C2H2N8O3Pb [C2/c] was studied in r2SCAN and r2SCAN+rVV10, where its highest polar LO phonon frequency equals 3542 cm^-1.

Within r2SCAN+U and HSE06, huntite-type cerium scandium borate is found to have a highest polar LO phonon frequency of 1425 cm^-1.